crystal; space group; functional; result
monoclinic Na3CoAsO7B; #11; r²SCAN+U; "electrons per atom (filled shells, As 4p) 1.2; band centre from the valence band top (filled shells, As 4p) -5.01 eV; electrons per atom (filled shells, O 2p) 5.0; band centre from the valence band top (filled shells, O 2p) -2.50 eV"
monoclinic AlInAg6Ba2; #12; DFT (r2SCAN); "interband ε2 (3 eV) 5.3; interband ε2 (5 eV) 4.1"
monoclinic C16H17NO4SZn; #4; r²SCAN+rVV10; "hole mass (at 6° from c) 9.2 m_e; hole mass (along b) 28 m_e"
Y3AuO; Cmcm; DFT (r2SCAN); "unscreened plasma energy of free electrons 2.49 eV; least unscreened plasma energy over polarisations 1.34 eV; lowest plasmon 12.68 eV; plasmonic quality −ε1/ε2 at 633 nm 0.20; sunlight absorbed by an opaque piece 47 %; daylight through a 10 nm film 37 %"